First-principles data

PBE+D3(BJ) run on SrHfTe₆ (Amm2, orthorhombic), two-dimensional (2D) nanosheet, layer count 2 finished: electronic DOS in a window of about ±0.2 eV centered on the Fermi energy = 0.370 states/eV per atom
DFT (PBEsol) run on hcp Ni (P63/mmc), (10-10) surface, 16.9 Å film finished: electronic DOS in a window of about ±0.2 eV centered on the Fermi energy = 1.891 states/eV per atom, spin polarisation in the vicinity of the Fermi level = -82.15 %, highest spin magnetic moment among all atomic sites = 0.745 μB
r2SCAN meta-GGA run on hexagonal NiSe (P6₃/mmc, hexagonal), (101̄0) surface, 15.8 Å slab finished: electronic DOS in a window of about ±0.2 eV centered on the Fermi energy = 0.632 states/eV per atom
DFT (PBEsol) run on Ta5NbN6 (P-62m), (10-10) surface, 13.5 Å film finished: electronic DOS in a window of about ±0.2 eV centered on the Fermi energy = 0.384 states/eV per atom
DFT (PBE) run on LiGe (I4₁/amd, tetragonal), (001) surface, 11.4 Å slab (remark: doubtful) finished: electronic DOS in a window of about ±0.2 eV centered on the Fermi energy = 0.193 states/eV per atom
r2SCAN+SOC run on PdAu, slab model of the (110) surface, film thickness ~10 Å, {100}-oriented with respect to the parent cubic axes, Pt in place of the outermost Au finished: electronic DOS in a window of about ±0.2 eV centered on the Fermi energy = 1.263 states/eV per atom
DFT (PBEsol) run on TiMo, (010) film, about 12 Å thick ({110} on the underlying cubic axes), with Al for the outermost Ti finished: electronic DOS in a window of about ±0.2 eV centered on the Fermi energy = 1.018 states/eV per atom
DFT (PBEsol) run on SrPtGe₃ (I4mm, tetragonal), (100) surface, 4.5 Å slab finished: electronic DOS in a window of about ±0.2 eV centered on the Fermi energy = 0.678 states/eV per atom
DFT (PBE) run on AuCuSn₂ (Pnnm, orthorhombic), (001) surface, 6.5 Å slab finished: electronic DOS in a window of about ±0.2 eV centered on the Fermi energy = 0.709 states/eV per atom
r2SCAN meta-GGA run on Hf₃As₂S₃ (P6̄2m, hexagonal), (101̄0) surface, 12.3 Å slab (remark: doubtful) finished: electronic DOS in a window of about ±0.2 eV centered on the Fermi energy = 0.095 states/eV per atom
WC run on Li2PdGa (F-43m), (110) surface, 12.8 Å film finished: electronic DOS in a window of about ±0.2 eV centered on the Fermi energy = 0.431 states/eV per atom
DFT-LDA run on ordered NiGe₀.₅Si₀.₅ (Pmn2₁, orthorhombic), (010) surface, 5.3 Å slab (remark: doubtful) finished: electronic DOS in a window of about ±0.2 eV centered on the Fermi energy = 0.682 states/eV per atom
r2SCAN meta-GGA run on SrPd2As2 (I4/mmm) finished: electronic DOS in a window of about ±0.2 eV centered on the Fermi energy = 0.380 states/eV per atom
DFT (PBE) run on ordered Hf₀.₅Ti₀.₅Si (Pmn2₁, orthorhombic) finished: electronic DOS in a window of about ±0.2 eV centered on the Fermi energy = 0.268 states/eV per atom
DFT (PBE) run on Ag (Fm-3m) finished: electronic DOS in a window of about ±0.2 eV centered on the Fermi energy = 0.262 states/eV per atom, average vF = 14.25 10⁵ m/s
DFT (PBEsol) run on CuAl₇ (Pmmm, orthorhombic) finished: electronic DOS in a window of about ±0.2 eV centered on the Fermi energy = 0.392 states/eV per atom